Calculated properties

Within DFT-LDA, the (110) facet of RbNa4I5 [C2/m, No. 12] (8.8 Å slab) is found to have an ionisation energy of 5.7 eV.
The (100) facet of Cs2ReFBr5 [I4mm, No. 107] (11.2 Å slab) was studied in HSE06 hybrid DFT (remark: not the ground state), where its ionisation energy equals 6.6 eV.